DFT results

CrAlSi (#153)
functional: DFT (r2SCAN)
density: 4.66 g/cm³
energy above competing phases: 67 meV/atom
cohesive energy: 4.09 eV/atom
states at Fermi level: 0.29 per eV per atom

AgAuF4 (I4/mcm)
functional: DFT (r2SCAN)
density: 7.17 g/cm³
energy above competing phases: -87 meV/atom
cohesive energy: 2.92 eV/atom

Th7Ag3 (#186), no spin
functional: DFT (r2SCAN)
density: 10.87 g/cm³
cohesive energy: 5.00 eV/atom
states at Fermi level: 1.084 per eV per atom

CsNbCl6 (caesium hexachloroniobate(V)) (#166)
functional: DFT (r2SCAN)
density: 2.90 g/cm³

KAlMo2O8 (potassium aluminium molybdate) (#164)
functional: DFT (r2SCAN)
density: 3.42 g/cm³
energy above competing phases: -15 meV/atom
cohesive energy: 5.64 eV/atom
lab value: density 3.4 g/cm³ (X-ray density)

CoFe3O6 (#5)
functional: r2SCAN+U
density: 5.33 g/cm³

Rb2TlAuS2 (#9)
functional: r2SCAN+rVV10
density: 5.38 g/cm³
cohesive energy: 3.16 eV/atom

As2S (#15)
functional: DFT (r2SCAN)
density: 3.42 g/cm³
energy above competing phases: 72 meV/atom
cohesive energy: 2.94 eV/atom